Cd dissolved in hexagonal TaN (space group P-6m2) (chemical potentials bounded by the elemental phases or spontaneous vacancy formation, competing compounds not considered) was studied in RPBE on r²SCAN geometries (remark: the same calculation in r2SCAN missed its lab check; a structure wasn't relaxed in its final electronic state; may not be converged with the cell's size; this route is in doubt), where its activation energy for N-vacancy-mediated diffusion at equilibrium under Ta-rich conditions, referenced to the most stable site equals 10.51 eV and its activation energy for N-vacancy-mediated diffusion at equilibrium under N-rich conditions, referenced to the most stable site equals 16.18 eV.